According to a learned potential, quasi-harmonic to first order, on a structure that the potential relaxed and DFT didn't, CsCaF₃ (Pm3̄m) has a direction-averaged linear CTE at 300 K (MLIP) of 15.8 ×10⁻⁶ K⁻¹, a mean linear thermal expansion coefficient from 300 to 1000 K predicted by a machine-learning potential of 17.0 ×10⁻⁶ K⁻¹, a Grüneisen parameter γ at 300 K (MLIP) of 1.25, a thermal pressure coefficient αK_T at 300 K (MLIP) of 2.58 MPa/K, a lattice thermal expansion coefficient (1/a)(da/dT) at 300 K with an ML potential of 15.8 ×10⁻⁶ K⁻¹ and a linear thermal expansion coefficient along the b axis at 300 K from a machine-learned potential of 15.8 ×10⁻⁶ K⁻¹.
According to Boltzmann equation in PET-OMat, on a structure that the potential relaxed and DFT didn't, α-CuMoO₄ (temperature: 300) has an average fractional linewidth Γ/ω at T = 300 K from the phonon BTE with an ML potential of 5.45 %, a proportion of lattice thermal conductivity due to interband phonon tunnelling at 300 K (Boltzmann transport, machine-learned interatomic potential) of 42.64 %, a MLIP-BTE ratio of four-phonon to total scattering for heat-conducting modes at T = 300 K of 22.1 % and a thermal-conductivity-weighted median phonon mean free path at 300 K from the BTE with a machine-learning interatomic potential of 6.8 nm.
According to r2SCAN, LaGaO3 (Pm-3m) has a total magnetic moment per atom of 0.00 μB per atom.
At the the Boltzmann equation for a metal (r2SCAN, scaled by Ziman's formula, with PBEsol's spin-orbit correction) level, LuHfN2 (P4/mmm) (spin-orbit: if heavy) shows a Ziman resistivity ρ_e-ph at T = 77 K (r²SCAN plus SOC correction, if any) of 1.52 uOhm cm.
According to PBEsol, perovskite LaNiO₃ (R3̄c) has a ΔE_f of -2.25 eV/atom.
At the r2SCAN level, a (101̄1)-oriented KGa₅N₅H surface (P3m1) (remark: may be polar) shows a γ_surf of 1.72 J m⁻².
According to HSE06, (NO)(BF₄) (Pnma) has a calculated band gap of 5.12 eV.
According to r2SCAN+rVV10, ZnGeN2 (I-42d) has a total magnetic moment per atom of 0.00 μB per atom.
According to r2SCAN+rVV10, BaCu2SnSe4 (Ama2) has a G-modulus of 23 GPa and a Young's modulus E of 58 GPa.
According to full matrix elements in PBEsol, on HSE06's bands, cubic BAs (F-43m) (carriers: both) has a full-matrix-element electron mobility of 1600 cm²/(V s) and a full-matrix-element hole mobility of 2400 cm²/(V s).
According to r2SCAN+rVV10, BaSbF₅ (P4/nmm) has a ΔE_f of -3.29 eV/atom.
According to r2SCAN, a (211)-oriented delta-TaN surface (remark: perhaps lowered by a distortion) has a γ_surf of 1.40 J m⁻².